DFT results

CuZnO2 (P-4m2); r2SCAN; magnetic moment: 0.2 μB/atom
monoclinic CmTa4C5 (C2/m); r2SCAN; computed band gap: 0.0 eV
orthorhombic Cl7CsLaY (Cmcm); r2SCAN+rVV10; formation energy: -2.7 eV/atom
CdSiP2 (I-42d); r2SCAN+rVV10; volume: 21 Å³/atom
trigonal CaCl6Fe2 (P-31m); PBEsol+U+V; d share of the valence-band top by PBEsol+U+V: 15 %; mean U by linear response: 5.83 eV; mean V to the ligands by linear response: 0.10 eV
triclinic F3Fe2Li2O8S2 (P1); r2SCAN+U; formation energy: -2.0 eV/atom
AuPS4 (P42/mcm); r2SCAN; density: 3.04 g/cm³; energy above competing phases: 16 meV/atom; cohesive energy: 3.30 eV/atom
monoclinic BrCl7P2 (P21); r2SCAN; density: 2.18 g/cm³; energy above competing phases: 35 meV/atom; cohesive energy: 2.42 eV/atom
hexagonal Br6PuU (P-6); r2SCAN+rVV10 (remark: the magnetic order is undecided); magnetic moment: 1.0 μB/atom
Sr4Zn3Ga5 (P-6m2); r2SCAN; volume: 25 Å³/atom
Co3Ni2Be5 (P4/mmm); r2SCAN; volume: 9 Å³/atom
orthorhombic Cu2LiO2 (Pnma); r2SCAN; density: 5.51 g/cm³; energy above competing phases: -19 meV/atom; cohesive energy: 4.11 eV/atom